[DFT (PBEsol)] K2Te (Fm-3m), +1% uniaxial strain along [001]: mean electron effective mass = 0.29 m_e
[PET-MAD-S 1.6 (machine-learned potential)] AlBN2 (R3m): volume = 8.2 Å³/atom